Simulation summary

## P at the (10-11)[1-210] symmetric tilt grain boundary in hcp Ru, substituting on the most compressed Ru site, one solute atom per 0.66 nm²
r²SCAN results
remark: this method missed its lab check
impurity segregation energy with respect to the substitutional position in bulk Ru (negative = attractive): -1.13 eV